compound & space group & method & remark & formation enthalpy [eV/atom] & expt. \\
\hline
Ni₂Mo₃O₈ & P6₃mc, no. 186 & HSE06+D3 & D3 may have made this false & -1.77 & - \\
Cs2SnI6 & Fm-3m & B3LYP & - & -1.01 & - \\
Cd₄As₂I₃ & Pa3̄, no. 205 & vdW-DF-cx & - & -0.32 & - \\
InBr & Cmcm, no. 63 & optB86b-vdW & - & -0.70 & formation enthalpy -176 kJ/mol (orthorhombic) \\